DFT results

Task: estimate the WC result for ordered NbSe0.5S0.5 (Pmm2) (remark: doubtful: it includes the strain energy of another functional's geometry).
Answer: energy of mixing from NbS and NbSe in the P-6m2 structure -9.372 meV/atom